crystal, space group, functional, E_form [eV atom⁻¹]
ZrTaCo4, F-43m, r2SCAN, -0.12
SrCaPrSbO6, P-1, r2SCAN, -2.81